Calculated properties

| Compound | Space group | Functional | Result | expt. |
|---|---|---|---|---|
| calcium palladium germanide CaPd$_{2}$Ge$_{2}$ | I4/mmm, No. 139 | DFT-r2SCAN | bulk modulus B 97 GPa | - |
| manganese chromium oxide MnCrO$_{3}$ | P-1, No. 2 | DFT-r2SCAN | largest site-resolved magnetic moment 3.20 μB; saturation magnetization 0.00 T; energy of the lowest non-ferromagnetic order relative to the ferromagnetic state -65 meV per magnetic atom | - |
| Y2CdO2Br4 | P21/m | DFT-HSE06 | calculated smallest direct band-gap energy E$_{g}$,dir 4.26 eV | - |
| RbPdHg$_{3}$ intermetallic | P6$_{3}$/mmc, No. 194 | r2SCAN+rVV10 | ρ 10.02 g/cm3; cohesive energy 1.74 eV atom⁻¹; density of states at the Fermi level 0.333 per eV per atom | - |
| AlLiKRbF$_{6}$ | F-43m, No. 216 | DFT-r2SCAN | calculated bandgap energy 8.75 eV | - |
| NaMnOF | P3m1 | r2SCAN+U | net magnetization after relaxing the spin orientations 0.00 T; net moment per magnetic atom from an unconstrained noncollinear calculation 0.00 μB | - |
| protactinium bismuth antimonide PaBiSb | P4/nmm, No. 129 | r2SCAN+rVV10 | formation energy per atom -0.46 eV atom⁻¹ | - |
| MoGe2 | Pnma | DFT-r2SCAN | calculated bandgap energy 0.00 eV | MoGe2 (phase not stated): band gap = 0 eV (metallic, no gap) |